Simulation summary

Crystal & Space group & Method & Result \\
\hline
RbSeS4 & P-1 & r2SCAN+rVV10 & hole mass 4° off the ab-plane normal 1.1 mₑ; effective mass of holes at an angle of 19° to [110] 1.5 mₑ; effective mass of holes at an angle of 4° to [1$\bar{1}$0] 6.3 mₑ \\
tetragonal Y-Zr-Ni compound YZr$_2$Ni & P4mm & r²SCAN & formation enthalpy -0.1 eV per atom \\
monoclinic C$_7$H$_6$MnN$_4$O$_2$ & P2$_1$/c & r2SCAN+rVV10 shifted to the HSE06 gap & 589 nm refractive index for polarization 33° off the c-axis 1.89; RI at 589 nm (along b) 1.98; 589 nm refractive index along an indicatrix axis inclined at 18° to a 2.11 \\
tetragonal lanthanum yttrium telluride (La$_2$YTe$_4$) & I$\bar{4}$2d & r2SCAN+rVV10 & reflectance at 450 nm 37 %; reflectance at 550 nm 36 %; reflectance at 633 nm 30 %; reflectance at 650 nm 29 % \\
Zr2GaC & P63/mmc & r²SCAN & stiffness coefficient c$_{11}$ 282 GPa; stiffness coefficient c$_{12}$ 73.1 GPa; stiffness coefficient c$_{13}$ 71.8 GPa; stiffness coefficient c$_{33}$ 236 GPa; stiffness coefficient c$_{44}$ 88.1 GPa \\
C8H7NO4S & P-1 & r2SCAN+rVV10 & E$_{hull}$ 351 meV per atom; energy of cohesion 4.89 eV per atom; crystal density 1.72 g/cm3 \\
monoclinic cesium indium iodide (CsIn$_4$I$_5$) & C2/m & r2SCAN+rVV10 & formation enthalpy -0.7 eV per atom \\
trigonal Mg-Pd-Cu compound Mg$_6$Pd$_2$Cu & P$\bar{3}$m1 & r²SCAN & real permittivity ε′ at 633 nm -8.9; optical dielectric constant (imaginary part, 633 nm) 15 \\
Sc6SnBi2Te3 & C2/m & r2SCAN+rVV10 & real permittivity ε′ at 633 nm 6.6; optical dielectric constant (imaginary part, 633 nm) 12 \\
tetragonal V-Ga compound V$_5$Ga$_4$ & I4/mmm & r²SCAN & unscreened free-electron (Drude) plasma energy 1.95 eV; lowest-energy plasmon 18.24 eV; solar absorptance of an opaque sample 45 %; luminous transmittance T$_{lum}$ for a 10 nm thin film 15 %; mean interband ε″ (800–2500 nm) 28 \\
orthorhombic niobium vanadium boride (NbV$_2$B$_4$) & Immm & r²SCAN & Nb-site V$_{zz}$ 3.45 ×10²¹ V/m²; EFG asymmetry (Nb) 0.20; magnitude of the Nb quadrupole coupling constant 26.7 MHz; highest Nb NQR frequency 4.44 MHz; V-site V$_{zz}$ -1.97 ×10²¹ V/m²; EFG asymmetry (V) 0.32 \\
cubic Ni-Pt-Cu-Al compound NiPtCuAl & F$\bar{4}$3m & r²SCAN & cell volume per atom 13 Å3/atom \\
monoclinic Sr$_2$Zn(OH)$_6$ (strontium hexahydroxozincate) & P2$_1$/c & r²SCAN & stiffness coefficient c$_{11}$ 88.6 GPa; stiffness coefficient c$_{12}$ 45.8 GPa; stiffness coefficient c$_{13}$ 40.2 GPa; stiffness coefficient c$_{22}$ 107 GPa; stiffness coefficient c$_{23}$ 44.2 GPa; stiffness coefficient c$_{33}$ 97.1 GPa \\
C20H20CdN2O8 & P-1 & r2SCAN+rVV10 & hole effective mass m$_h$* at 8° from the b* axis 28 mₑ; hole effective mass at 26 degrees from the crystallographic a direction 50 mₑ \\
Fe7Sb10O18Cl8 & P-1 & HSE & maximum absolute site-projected moment within Fe spheres 3.44 μB \\
rhombohedral Pu$_2$TeF$_4$ & R$\bar{3}$m & r²SCAN & magnetic moment 1.4 μB per atom \\